Computed values

At the MACE-MPA-0 (machine-learned potential) level, orthorhombic Au1 Ni3 [Imm2, No. 44] shows a formation energy from the elements of 0.16 eV per atom.

At the DFT-PBE level, monoclinic C12 Co5 Y8 [C2/m, No. 12] shows a formation energy from the elements of -0.29 eV per atom.

According to DFT-PBEsol, rhombohedral Bi1 O3 Sc1 [R3c, No. 161] has a formation energy from the elements of -2.43 eV per atom.

According to revPBE, orthorhombic Nb1 O8 Zr3 [Pmm2, No. 25] (remark: doubtful: it includes the strain energy of another functional's geometry) has a formation energy from the elements of -3.00 eV per atom.

According to DFT-PBEsol, CdCuO2 [Pmc21] has a formation energy from the elements of -0.69 eV per atom.

At the WC level, tetragonal Ir2 Rh1 Ta1 [P4/mmm, No. 123] (remark: doubtful: it includes the strain energy of another functional's geometry) shows a formation energy from the elements of -0.66 eV per atom.

At the r2SCAN+SOC level, rhombohedral ordered Ge0.125Si0.875 [R3m, No. 160] (remark: doubtful: it includes the strain energy of another functional's geometry) shows a formation energy from the elements of 0.00 eV per atom.

According to PET-OMAD-S (machine-learned potential), HfZr3C3N [R3m] has a formation energy from the elements of -1.25 eV per atom.

At the SevenNet-0 (machine-learned potential) level, HfW2TiSi4 [Pm] shows a formation energy from the elements of -0.53 eV per atom.

At the PET-OMat-S (machine-learned potential) level, trigonal C1 Ti1 W1 [P3m1, No. 156] shows a formation energy from the elements of -0.50 eV per atom.

According to vdW-DF, rhombohedral Fe2 Pt1 [R32, No. 155] has a formation energy from the elements of -0.09 eV per atom.

According to r2SCAN+D3(BJ)-ATM, trigonal Pt3 S1 Se7 Sn1 [P3m1, No. 156] (remark: doubtful: it includes the strain energy of another functional's geometry) has a formation energy from the elements of -0.45 eV per atom.

According to DFT-PBE, tetragonal I6 K1 Pb2 Tl1 [P4/mmm, No. 123] (remark: doubtful: it includes the strain energy of another functional's geometry) has a formation energy from the elements of -0.83 eV per atom.

At the DFT-r2SCAN level, hexagonal Hf4 Tl3 [P6/mmm, No. 191] (remark: doubtful: it includes the strain energy of another functional's geometry) shows a formation energy from the elements of 0.13 eV per atom.

According to LAK, FeTaO4 [Cmmm] (remark: not the ground state; doubtful: it includes the strain energy of another functional's geometry) has a formation energy from the elements of -2.63 eV per atom.

At the LAK level, rhombohedral Bi1 O6 Ru1 Ti2 [R3, No. 146] (remark: doubtful: it includes the strain energy of another functional's geometry) shows a formation energy from the elements of -2.20 eV per atom.

According to r2SCAN+rVV10, rhombohedral Ag1 Ir3 Pt1 [R3m, No. 160] (remark: doubtful: it includes the strain energy of another functional's geometry) has a formation energy from the elements of 0.18 eV per atom.

At the DFT-r2SCAN level, D023 TiAl3 shows a formation energy from the elements of -0.45 eV per atom. Experiment gives TiAl3 (γ, I4/mmm) a formation enthalpy of -142.3 kJ/mol.

According to PBE+D3(BJ), orthorhombic Mo2 Re1 S8 W1 [Imm2, No. 44] has a formation energy from the elements of -0.84 eV per atom.

At the DFT (LDA) level, tetragonal ordered SnS0.8Se0.2 [I4/mmm, No. 139] shows a formation energy from the elements of -0.50 eV per atom.

According to DFT-PBEsol, rhombohedral Ag2 Au1 In1 Ni1 [R3m, No. 160] has a formation energy from the elements of 0.09 eV per atom.

At the DFT-PBE level, orthorhombic Fe2 Ni2 O1 [Cmmm, No. 65] (remark: doubtful: it includes the strain energy of another functional's geometry) shows a formation energy from the elements of -0.25 eV per atom.

According to r2SCAN+rVV10, trigonal Se2 Ta1 Te2 W1 [P3m1, No. 156] (remark: doubtful: it includes the strain energy of another functional's geometry) has a formation energy from the elements of -0.45 eV per atom.

According to DFT-PBE, orthorhombic Ag11 Cu1 Sn4 [Fmm2, No. 42] has a formation energy from the elements of -0.01 eV per atom.

At the DFT-PBEsol level, rhombohedral Al1 Ga1 Se3 [R32, No. 155] shows a formation energy from the elements of -0.61 eV per atom.

At the SCAN level, tetragonal I1 N1 Pt2 [P-4m2, No. 115] (remark: doubtful: it includes the strain energy of another functional's geometry) shows a formation energy from the elements of 0.62 eV per atom.

According to PBE+D2, Sr2ZrTiO6 [P4/mbm] (remark: doubtful: it includes the strain energy of another functional's geometry) has a formation energy from the elements of -3.36 eV per atom.

At the DFT-r2SCAN level, a 2D form of I3 In1 shows a formation energy from the elements of -0.79 eV per atom.

At the DFT (LDA) level, NbW3Te8 [P-6m2] (remark: doubtful: it includes the strain energy of another functional's geometry) shows a formation energy from the elements of -0.17 eV per atom.

At the DFT-PBE level, monoclinic La2 Lu1 O6 Y1 [Pm, No. 6] (remark: doubtful: it includes the strain energy of another functional's geometry) shows a formation energy from the elements of -3.49 eV per atom.

According to DFT-PBEsol, trigonal C4 Mo3 Si2 Ta3 [P3m1, No. 156] has a formation energy from the elements of -0.42 eV per atom.

According to PBE+U, triclinic Cr1 Mo2 O12 Sr4 [P1, No. 1] has a formation energy from the elements of -2.68 eV per atom.